Task: estimate the RPBE on rescaled r2SCAN geometries result for a free-standing (010) slab, 1.17 nm thick, of NiSi (Pnma) (7 layers of atoms, upper face decorated with ordered hydrogen adatoms at an areal density of 3.5 nm⁻²).
Answer: Fermi-level DOS normalized per conductor atom 0.340 states/(eV atom)